Simulation summary

aqueous [Fe(CN)4(H2O)2]²⁻, octahedral, singlet, ligand bound by 4 C; ligand, in any protonation state: cyanide by ωB97M-V/SMD//B3LYP-D4 with 12 explicit outer waters (remark: a species may have a lower form) → total IAO charge of the explicit outer hydration shell -0.27 e
neutral complex [RuF(OH)3(H2O)2] in water, octahedral, spin multiplicity 3 by ωB97M-V/SMD//B3LYP-D4 with 12 explicit outer waters → total IAO charge of the explicit outer hydration shell 0.08 e
[Ir(NH3)5(H2O)]³⁺ complex in water, octahedral coordination, spin singlet by ωB97M-V/SMD//B3LYP-D4 with 12 explicit outer waters → total IAO charge of the explicit outer hydration shell 0.46 e
neutral complex [Ga(C3H2O4)(OH)(H2O)3] in water, octahedral, singlet, ligand bound by 2 carboxyl O; ligand, in any protonation state: malonate by ωB97M-V/SMD//B3LYP-D4 with 12 explicit outer waters → total IAO charge of the explicit outer hydration shell 0.13 e
neutral complex [Ta(NO2)(OH)4(H2O)] in water, octahedral, singlet, ligand bound by 1 O; ligand, in any protonation state: nitrite by ωB97M-V/SMD//B3LYP-D4 with 12 explicit outer waters → total IAO charge of the explicit outer hydration shell 0.26 e
[Mn(H3SiO4)(H2O)5]+ in water, octahedral, sextet, ligand bound by 1 O, protonated at O ×3; ligand, in any protonation state: silicate by ωB97M-V/SMD//B3LYP-D4 with 12 explicit outer waters → total IAO charge of the explicit outer hydration shell 0.30 e
neutral complex [VO2(H2PO4)(H2O)3] in water, octahedral, singlet, ligand bound by 1 phosphoryl O, protonated at phosphoryl O ×2; ligand, in any protonation state: phosphate by ωB97M-V/SMD//B3LYP-D4 with 12 explicit outer waters → total IAO charge of the explicit outer hydration shell 0.24 e
neutral complex [VCl(OH)2(H2O)3] in water, octahedral, spin multiplicity 3 by ωB97M-V/SMD//B3LYP-D4 with 12 explicit outer waters → total IAO charge of the explicit outer hydration shell 0.08 e